Calculated properties

According to transition-state theory on RPBE with r²SCAN+rVV10's prefactor, an individual Ta adatom at the Re(0001) B-step with triangular microfacets (remark: the same calculation in r2SCAN+rVV10 missed its lab check on barriers) has a rate per path of descending the step by a hop (25 °C) of 1.5e-13 s⁻¹, a rate per path of descending the step by a hop (100 °C) of 1.7e-08 s⁻¹, a rate per path of descending the step by a hop (250 °C) of 0.010 s⁻¹ and a rate per path of descending the step by a hop (400 °C) of 16 s⁻¹.
According to transition-state theory on PBEsol with r²SCAN+rVV10's prefactor, a single Al adatom at a B step (with a triangular microfacet), with W in every second site of its edge, of Al(111) (remark: the same calculation in r2SCAN+rVV10 missed its lab check on barriers; the added element's arrangement is assumed) has a rate per path of descending the step by a hop (25 °C) of 9.5e+10 s⁻¹.
According to transition-state theory on RPBE with r²SCAN+rVV10's prefactor, a single Fe adatom at an A step (with a square microfacet) of Cu(111) (remark: the same calculation in r2SCAN+rVV10 missed its lab check on barriers) has a rate per path of descending the step by a hop (25 °C) of 130 s⁻¹, a rate per path of descending the step by a hop (100 °C) of 15000 s⁻¹, a rate per path of descending the step by a hop (250 °C) of 3.6e+06 s⁻¹ and a rate per path of descending the step by a hop (400 °C) of 7.3e+07 s⁻¹.
According to transition-state theory on r²SCAN+rVV10, a single gold adatom at an A-type step, with its square microfacet, on Ir(111) (remark: this method missed its lab check on barriers) has a rate per path of descending the step by a hop (25 °C) of 3.1e+10 s⁻¹.